First-principles data

When KBi (P21/c) is calculated with r²SCAN+rVV10, the volume is 40.0 Å³/atom.

We ran DFT (r2SCAN) on HfTa3C4 (Pm-3m) and found that its volume is 11.4 Å³/atom.

We ran hybrid DFT (HSE06) on Cs3Pb2I3Cl4 (I4/mmm) and found that its calculated band gap is 2.91 eV.

We ran DFT (PBEsol) on Co3Cu2Be2Al2 (I4mm) and found that its phonon-limited resistivity at 300 K is 6.8 μΩ cm.

When ZrIBr (P-3m1) is calculated with r²SCAN+rVV10, the energy of formation is -1.24 eV/atom.

We ran DFT (r2SCAN) on CaMgMo2O8 (P-3m1) and found that its energy of formation is -2.56 eV/atom.

We ran r²SCAN+rVV10, from the optical spectrum on Cu2Au2Sn5 (R3m) and found that its plasma energy of the free electrons is 7.67 eV.

When BiHg2F5 (P21/m) is calculated with DFT (r2SCAN), the volume is 17.6 Å³/atom.

We ran AMSET (r²SCAN's bands fitted to HSE06's, with spin-orbit coupling) on Mg2SnO4 (P4122) (temperature: 300, bands: hse06, carriers: electrons, doping: 19) and found that its Seebeck coefficient with 10¹⁹ electrons per cm³ at 300 K by AMSET is -145 μV/K, its peak power factor with electrons at 300 K by AMSET is 3.8 μW/(cm K²) and its peak figure of merit with electrons at 300 K for an assumed lattice is 0.10.

When Cs2CdGe4 (Imm2) (gap: HSE06, wavelength: 1550, thickness: 500) is calculated with an independent-particle absorption spectrum (r²SCAN+rVV10, shifted to HSE06's gap), the calculated height of the onset of absorption above the band gap is 0.51 eV and the spread of the onset of absorption between polarisations is 0.12 eV.

When MgZn2-type HfAl2 is calculated with DFT (r2SCAN), the width of the hyperbolic range of photon energy is 0.00 eV, the chroma C* is 1, the lightness L* is 79, the redness a* is -1, the yellowness b* is 0.00 and the least plasma energy over polarisations is 2.26 eV.

We ran DFT (r2SCAN) on SrMg2Au (Cmcm) and found that its share of sunlight that a flat surface absorbs is 32 %, its plasmonic quality −ε1/ε2 at 300 nm is 1.10, its reflectance at 300 nm is 54 % and its transmittance of daylight through a film 10 nm thick is 32 %.

We ran r²SCAN+rVV10 on RbZn4As3 (P4/mmm) and found that its net moment is 0.00 μB/atom.

When spinel MgRh2O4 (Fd-3m) (temperature: 300) is calculated with DFT (r2SCAN), the share of the heat-carrying phonons' scattering that is by four-phonon collisions at 300 K by the Boltzmann equation in r2SCAN is 3 % and the free path beyond which half of the heat is carried at 300 K by the Boltzmann equation in r2SCAN is 206.0 nm.

When BaZn2(PO4)2 (P21/c) is calculated with DFT (r2SCAN), the density is 3.96 g/cm³, the energy above competing phases is -35 meV/atom and the cohesive energy is 5.16 eV/atom.

We ran Boltzmann equation in PET-OMat, on a structure that the potential relaxed and DFT didn't on TbAuTe2 (P212121) (temperature: 300) and found that its mean lattice thermal conductivity at 300 K by the Boltzmann equation in a learned potential is 0.68 W/(m K), its lattice thermal conductivity in its best direction at 300 K by the Boltzmann equation in a learned potential is 0.76 W/(m K), its lattice thermal conductivity in its worst direction at 300 K by the Boltzmann equation in a learned potential is 0.61 W/(m K), its ratio of the best direction's lattice thermal conductivity to the worst's at 300 K by the Boltzmann equation in a learned potential is 1.26, its mean lattice thermal conductivity with one isotope of each element at 300 K by the Boltzmann equation in a learned potential is 0.68 W/(m K) and its mean width of the phonons, as a share of their frequency, at 300 K by the Boltzmann equation in a learned potential is 3.2 %.